Computed values

Fr2NaLi3P2 [Pm] by PET-MAD-S 1.6 (machine-learned potential) => Voigt–Reuss–Hill shear modulus 10.52 GPa, Young's modulus E in the Hill approximation 27.05 GPa, frequency of the highest optical mode at Γ in the computed cell 421.0 cm^-1, mixing energy relative to FrNa2P and FrLi2P in the Pmmn structure 26.45 meV per atom, ν (Hill average) 0.286, longitudinal sound velocity vl (polycrystalline) 2.888 km/s
Mg8Pt2Bi3 [Cmmm] by PET-OMat-S (machine-learned potential) => Voigt–Reuss–Hill shear modulus 18.62 GPa, Young's modulus E in the Hill approximation 49.26 GPa, ν (Hill average) 0.323, longitudinal sound velocity vl (polycrystalline) 3.349 km/s, aggregate shear-wave velocity VS 1.713 km/s, elastic-constant Debye temperature TD 197.0 K